DFT results

- ZrVAl₆ intermetallic [P4/mmm, tetragonal]: r²SCAN C11 225 GPa, C12 90.7 GPa, C13 47.4 GPa, C33 247 GPa, C44 107 GPa, C66 142 GPa
- calcium palladium antimonide Ca₂Pd₆Sb [C2/m, monoclinic]: r²SCAN C44 17.2 GPa, C55 40.5 GPa, C66 36.4 GPa, C15 2.3 GPa, C25 -3.2 GPa, C35 5.0 GPa
- lithium strontium iridium oxide Li₃Sr₂IrO₆ [P1̄, triclinic]: r²SCAN calculated direct band gap 0.62 eV, calculated band gap in the presence of spin-orbit coupling 0.44 eV
- Ba2Pd3Sn5 [Ibam]: r²SCAN Ba 5d projected DOS at the Fermi level (states/eV per Ba atom) 0.40, Pd 4d projected DOS at the Fermi level (states/eV per Pd atom) 0.20, Sn 5s projected DOS at the Fermi level (states/eV per Sn atom) 0.051, Sn 5p projected DOS at the Fermi level (states/eV per Sn atom) 0.37
- CsRbSiOSeS [C2/m, monoclinic]: r²SCAN+rVV10 shifted to the HSE06 gap energy at which direct absorption first reaches 1 per micrometre 4.33 eV, calculated E_onset − E_g 0.22 eV, energy at which direct absorption first reaches 10 per micrometre 4.92 eV, coefficient of direct absorption for 589 nm light 0.00 per μm, photovoltaic efficiency limit of a 0.5 μm film from direct optical transitions 0.0 %
- YTiIr₂Ga intermetallic [I4̄m2, tetragonal]: r²SCAN electric field gradient V_zz at Y 9.13 ×10²¹ V/m², EFG asymmetry (Y) 0.00, electric field gradient V_zz at Ti 0.44 ×10²¹ V/m², EFG asymmetry (Ti) 0.00, unsigned quadrupole coupling constant (QCC) of Ti 2.64 MHz, highest Ti NQR frequency 0.566 MHz
- barium manganese hafnium oxide Ba₃Mn₂HfO₉ [P6₃/mmc, hexagonal]: r²SCAN+U bandgap pressure coefficient α_P 34.9 meV/GPa, calculated volume deformation potential of the band gap a_V -5.11 eV, calculated a_V (lowest direct gap) -4.47 eV, volume dependence of the magnetic moment, ∂ln m/∂ln V 0.43, bulk modulus 146 GPa
- CdGeBi₂ [I4̄2d, tetragonal]: r²SCAN+rVV10 d_NN(Ge–Bi) 2.75 Å, d_NN(Cd–Bi) 2.88 Å